Calculated properties

HSE06+D3 predicts that BaSeSO₆ (space group R3) has a cell volume per atom of 22.8 Å^3/atom.
MACE-MPA-0 (machine-learned potential) gives Mg₂Hg₂S₃Se (space group R3m) a cell volume per atom of 26.1 Å^3/atom.
HSE06 predicts that Ca₂Au₂PSb (space group P3m1) (at 4 GPa) has a cell volume per atom of 21.8 Å^3/atom.
PBEsol predicts that Al2InSe2S2 (space group Cm) has a cell volume per atom of 20.1 Å^3/atom.